DFT results

Crystal & Space group & Case & Theory & Remark & Energy relative to the Pmm2 structure [meV/atom] \\
\hline
barium tin titanium oxide Ba₂SnTiO₆ & Fm3̄m, No. 225 & - & GGA-PBE & - & -4.10 \\
tantalum oxide Ta₂O₅ & I4/mmm, No. 139 & - & MACE-MPA-0 (machine-learned potential) & doubtful & 82.05 \\
Mo-Re compound MoRe₃ & P6₃/mmc, No. 194 & - & revPBE & doubtful: it includes the strain energy of another functional's geometry & -2.24 \\
barium zirconium titanium oxide Ba₂ZrTiO₆ & Pmm2, No. 25 & initial structure: Pm & GGA-PBE & doubtful: it includes the strain energy of another functional's geometry & -0.05 \\